Computed values

DFT-r2SCAN predicts that a (21-1)-oriented surface of YTiO$_{2}$N in Cc has a surface energy of 1.5 J m-2.
G0W0 from r2SCAN predicts that RbLiZnO$_{2}$ in C2/c (start: r²SCAN) has a minimum direct gap from r²SCAN-based G₀W₀ of 4.99 eV and an energy difference between the lowest direct and fundamental quasiparticle gaps (G₀W₀, r²SCAN starting point) of 0.00 eV.
DFT-HSE06 predicts that HfO$_{2}$:Ti with a 3-fold V$_{O}$ beside the dopant (Δμ(O) = −4 eV) has a trap depth of the first electron of 2.48 eV, an optical ionization energy of the first trapped electron of 3.53 eV, an effective correlation energy U of 0.724 eV and a binding energy E$_{bind}$ of 0.527 eV.
rev-vdW-DF2 gives Ag$_{2}$HfCl$_{6}$ in P-31m a crystal density of 4.43 g cm⁻³ and an energy relative to the most stable decomposition products of 12 meV atom⁻¹.
r2SCAN+rVV10 predicts that CaAl$_{2}$O(BO$_{3}$)$_{2}$ in R32 has an effective mass of electrons of 0.55 m₀.
Our DFT code (r2SCAN) predicts that Be-doped BP (10^19.6 cm⁻³) grown at 1100 °C with an anion share of 0 (remark: in holes, at the solubility limit) has a log10 of the maximum achievable doping in cm⁻³ of 19.37.
DFT-r2SCAN predicts that Ba2In2O5 in Ima2 has a net magnetic moment μ of 0.0 Bohr magnetons per atom.
Our DFT code (PBEsol) predicts that configuration 166557 of the defect formed by inserting 2 oxygen atom(s) into silicon has a net change in energy since the start of -0.30 eV.
learned potential, on a structure that it relaxed and DFT didn't predicts that a (001)-oriented surface of Y$_{3}$Ni$_{2}$B$_{2}$N$_{3}$ in I4/mmm has a H adsorption energy from a machine-learned potential (structure relaxed with the same potential) of -0.07 eV, a CH$_{3}$ adsorption energy from relaxation with a machine-learned potential of 1.06 eV and a ΔE_H* − ΔE_CH$_{3}$* (ML potential, structure optimized with the same potential) of -1.13 eV.
r2SCAN+rVV10 gives Li2BaI4 in I422 a heat of formation of -1.6 eV/atom.
DFT-r2SCAN predicts that AcGaSi in Pmma has a heat of formation of -0.7 eV/atom.
DFT-r2SCAN gives NaPaF$_{6}$ in P4$_{2}$/m a net magnetic moment μ of 0.0 Bohr magnetons per atom.
vdW-DF-cx predicts that HfSnO$_{3}$ in R-3 has a calculated offset of the lowest direct gap above the band gap E$_{g}$ in a free-standing single layer of 0.35 eV, an IP of the freestanding monolayer of 5.61 eV, a vacuum level offset ΔE$_{vac}$ between the two sides of an isolated layer of 0.00 eV, a calculated band gap increase from bulk to freestanding monolayer of 1.20 eV and a 2D magnetization M$_{2D}$ of a freestanding layer of 0 μB per nm².
RPBE gives Pt supported on Rh-covered Ru(0001) under an external strain of −1.3% a center of the d band of -2.51 eV, an energy of the most favorable exchange with the second layer of 0.58 eV and an OH scaling-relation residual of 0.25 eV.
DFT-r2SCAN predicts that sodium lithium carbonate (NaLiCO$_{3}$) in C2/m has a heat of formation of -1.9 eV/atom.
r2SCAN+rVV10 predicts that LiTiON in Pmmn has a crystal density of 3.91 g cm⁻³, an energy relative to the most stable decomposition products of 7 meV atom⁻¹ and an atomization energy per atom of 5.83 eV/atom.
r2SCAN+rVV10 gives Sr$_{4}$AsCl$_{5}$ in Immm a crystal density of 3.29 g cm⁻³, an energy relative to the most stable decomposition products of 28 meV atom⁻¹ and an atomization energy per atom of 4.27 eV/atom.
DFT-r2SCAN gives ZnBeS2 in Pmc21 a shear modulus of elasticity of 48 GPa and a Young's modulus (Y) of 122 GPa.
r2SCAN+rVV10 predicts that tetragonal tantalum oxide phosphate has a net magnetic moment μ of 0.0 Bohr magnetons per atom.
VASP (mBJ) predicts that a layer of sphalerite-structure GaN 20 micrometres thick containing 2 × 10¹⁵ dopants per cubic centimetre has a V$_{BR}$ of 2860 V and a v$_{drift}$ of electrons at breakdown of 1.05 10⁷ cm/s.
r2SCAN+rVV10 predicts that the (010) surface of WSiO5 in Cc has a surface energy of 2.2 J m-2.
DFT-HSE06 gives lanthanum orthoborate (LaBO$_{3}$) in Pnma a calculated direct band gap of 6.72 eV.
PBE+U predicts that Pd(100)|NiO|NiO|MgO at −0.7% strain has an electronic work function φ of 3.70 eV, an ordering energy ΔE of 91.0 meV and a W$_{sep}$ of 0.815 J m-2.
r2SCAN+rVV10 predicts that Th2NiC2 in I4/mmm has a net magnetic moment μ of 0.0 Bohr magnetons per atom.
DFT-r2SCAN gives Ti$_{5}$SiSb$_{2}$ in I4/mcm a calculated E$_{g}$ of 0.0 eV.
r2SCAN+rVV10 predicts that TlBi(PO$_{4}$)$_{2}$ in I-4 has a net magnetic moment μ of 0.0 Bohr magnetons per atom.
DFT-r2SCAN predicts that K-struvite (KMgPO$_{4}$·6H$_{2}$O) has a crystal density of 1.91 g cm⁻³, an energy relative to the most stable decomposition products of -6 meV atom⁻¹ and an atomization energy per atom of 4.02 eV/atom.
r2SCAN+rVV10 predicts that the (221) surface of La3Al in Pm-3m has a surface energy of 1.0 J m-2.
DFT-PBE predicts that the (100) surface of Y2Ru in I4/mcm has a WF of 2.4 eV.
DFT-r2SCAN gives TbPtP in P-6m2 (remark: 4f moments left out) a net magnetic moment μ of 0.0 Bohr magnetons per atom.
DFT-r2SCAN predicts that NiTh2N3 in Immm has a crystal density of 10.98 g cm⁻³, an energy relative to the most stable decomposition products of -5 meV atom⁻¹, an atomization energy per atom of 6.59 eV/atom and a N(E$_{F}$) of 0.23 per eV per atom.
DFT-r2SCAN predicts that Pb$_{2}$PdF$_{6}$ in C2/m has a crystal density of 7.06 g cm⁻³, an energy relative to the most stable decomposition products of 22 meV atom⁻¹ and an atomization energy per atom of 3.83 eV/atom.